Computed values

1. monoclinic HfO2, space group P21/c, with Sn substituted on 6.25% of the cation sublattice, clamped to the polar phase's (001) plane at 0% biaxial strain, in its own lowest orientation, one quasi-random Hf30Sn2O64 cell: r2SCAN+rVV10 mean Born effective charge on Sn atoms 4.54 e, mean Born effective charge on Hf atoms 5.13 e, mean Born effective charge on O atoms -2.54 e
2. polar orthorhombic (Pca21) ZrO2 with Sn on 6.25% of the cation sites, (111) film at 0% biaxial strain, one quasi-random Zr30Sn2O64 cell: r2SCAN+rVV10 mean Born effective charge on Sn atoms 4.61 e, mean Born effective charge on Zr atoms 5.36 e, mean Born effective charge on O atoms -2.66 e